DFT results

Formula & Space group & Theory & Remark & ΔH$_f$ [eV/atom] \\
\hline
GaAlPSb & R3m & PBE & - & -0.26 \\
BaSnHf2O6 & P4/mmm & PBE & doubtful: it includes the strain energy of another functional's geometry & -2.96 \\
GeSc$_2$Se$_2$Te$_2$ & R3m & rVV10 & - & -1.07 \\
YIn$_2$GaN$_4$ & Pmm2 & r²SCAN & doubtful: it includes the strain energy of another functional's geometry & -0.40 \\
Tl3Al & P-6m2 & PBE & - & 0.15 \\
InGaSeTe & C2 & revPBE & doubtful: it includes the strain energy of another functional's geometry & -0.35 \\
Sn$_3$HfTi$_2$O$_9$ & P4mm & r²SCAN & doubtful: it includes the strain energy of another functional's geometry & -2.56 \\
AgCdInSb$_2$ & Cmc2$_1$ & PET-MAD-S 1.6 (machine-learned potential) & doubtful: it relaxed to a cell whose proportions differ from the given one's by over 8% & 0.03 \\
HfFeH$_2$ & Cmmm & PBE & doubtful & -0.17 \\
Th$_2$FeN$_3$ & Immm & PBEsol & - & -1.47 \\
CdCoO$_2$ & P$\bar{4}$m2 & LDA & not the ground state & -0.94 \\
ordered In$_{0.5}$Ga$_{0.5}$As & Pmc2$_1$ & PET-OMat-S+D3(BJ) (machine-learned potential) & - & -0.21 \\